{"formula": "CdMg₄S₅", "sg": "I4̄m2, #119", "xc": "DFT-PBEsol", "volume [Å³/atom]": 23.0}
{"formula": "CdBaO₂", "sg": "P3₁21, #152", "xc": "MACE-MPA-0+D3(BJ) (machine-learned potential)", "shear modulus (Hill average) [GPa]": 11.31, "Young's modulus (Hill average) [GPa]": 32.24, "elastic constant C11 [GPa]": 94.62, "elastic constant C12 [GPa]": 81.05, "elastic constant C13 [GPa]": 52.07, "elastic constant C33 [GPa]": 92.09}
{"formula": "AlKS₂", "sg": "C2/c, #15", "xc": "DFT-PBEsol", "theoretical band gap [eV]": 3.39}
{"formula": "WZnAl2", "sg": "I-4m2", "case": "at 5 GPa", "xc": "MS2", "volume [Å³/atom]": 14.0}
{"formula": "ZnPdRhMg", "sg": "F4̄3m, #216", "xc": "DFT-HSE06", "lowest optical phonon at the zone centre (negative if imaginary) [cm⁻¹]": 159.7}
{"formula": "CoCN2", "sg": "P63/mmc", "xc": "DFT-HSE06", "lowest optical phonon at the zone centre (negative if imaginary) [cm⁻¹]": 77.66}
{"formula": "RhNaSe₂", "sg": "R3̄m, #166", "xc": "DFT-PBEsol", "elastic Debye temperature [K]": 267.5}
{"formula": "hafnium(IV) selenide", "sg": "Pbca, #61", "xc": "DFT-r2SCAN", "remark": "without LO-TO splitting", "top optical phonon [cm-1]": 245}
{"formula": "Cs5RbAu4I2", "sg": "C2/m", "xc": "r2SCAN+D3(BJ)-ATM+SOC", "energy of mixing from Cs3Au2I and Rb3Au2I in the Immm structure [meV/atom]": -0.311}
{"formula": "Ga₂InSbAs₄", "sg": "Pmm2, #25", "case": "at the lattice parameters of InGa₂AlAs₄", "xc": "DFT-PBEsol", "remark": "without LO-TO splitting", "top optical phonon [cm-1]": 281}
{"formula": "Al₂Ga₃InN₆", "sg": "P3m1, #156", "xc": "r2SCAN+D4", "hole mass (harmonic mean over directions) [m_e]": 0.683}
{"formula": "Sn₂ZrSc₃", "sg": "P4̄m2, #115", "xc": "DFT-r2SCAN", "lattice constant a [Å]": 4.260, "lattice constant c [Å]": 7.848, "density [g/cm³]": 5.403, "mean distance to the nearest neighbour [Å]": 3.007}